First-principles data

## cubic SrHfO3 (Pm-3m), at a pressure of 4 GPa
WC results
effective mass of electrons: 0.46 m0

## ordered Cs0.5K0.5YCdN2 (I-42m), biaxially strained by -0.8% in the (001) plane
r2SCAN+rVV10 results
effective mass of electrons: 0.25 m0

## VReS4, nanosheet, biaxial strain ε∥ = +2%
DFT (PBEsol) results
effective mass of electrons: 0.51 m0

## cubic SrZrO3 (Pm-3m), +3% biaxial strain in the (111) plane
DFT (PBEsol) results
effective mass of electrons: 0.48 m0

## thortveitite-type Mg2As2O7, -1% strain applied along the [100] axis
WC results
effective mass of electrons: 0.39 m0

## Sr2CaHf3O9 (P4/mmm), at a pressure of 4.5 GPa
DFT-LDA results
effective mass of electrons: 0.45 m0

## MgSn7O8 (R3m)
DFT (PBE) results
remark: doubtful: the gap is so narrow that the bands may be inverted
effective mass of electrons: 0.55 m0

## zinc-blende InP (F-43m)
SCAN results
effective mass of electrons: 0.06 m0
measured: electron mass = 0.077 m_e (zincblende, 300 K)

## In2AlPAs2 (I-4m2)
DFT-LDA results
effective mass of electrons: 0.05 m0

## Li2BiSbO6 (R3), biaxially strained by -0.8% in the (0001) plane
DFT-LDA results
effective mass of electrons: 0.45 m0

## BaSrZrPbO6 (F-43m)
DFT (PBEsol) results
effective mass of electrons: 0.38 m0

## HfZrTi2O8 (Pm), +1.5% uniaxial strain along [010]
WC results
effective mass of electrons: 1.42 m0